First-principles data

With B3LYP-D4/C-PCM, we obtain for the aqueous cleavage of the Si-Si bond of SiH-Si under the dimer of a nine-atom cage cut from Si(100) and capped with H (a cluster model of silicon) by OH⁻ (3 further explicit waters, etchant at 1 mol/L, associative path) (remark: this method missed its lab check) a Gibbs energy rise at 25 °C (between the two points that set ωB97M-V's barrier) of 62.3 kJ/mol.